Calculated properties

Calculations on Pr2RhNpO8 (space group P-1) with r2SCAN yield an electron effective mass m* of 4.50 m_0.
Calculations on TlHg2MoF6 (space group Immm) with r2SCAN+U yield an electron effective mass m* of 11.00 m_0.
Calculations on ZnC8O4F4·4H2O (space group P-1) with r2SCAN+rVV10 yield an electron effective mass m* of 6.50 m_0.
With r2SCAN, we obtain for HoBi2O4Br (space group P4/mmm) an electron effective mass m* of 0.27 m_0.
With r2SCAN+rVV10, we obtain for Cs2VSe2S (space group C2/m) an electron effective mass m* of 3.70 m_0.
Calculations on CuSO3 (space group C2/m) with r2SCAN+rVV10 yield an electron effective mass m* of 6.20 m_0.
With r2SCAN, we obtain for ZnPuO4 (space group Pnc2) an electron effective mass m* of 4.30 m_0.
With r2SCAN+rVV10, we obtain for Rb2CdGeTe4 (space group I-42m) an electron effective mass m* of 0.36 m_0.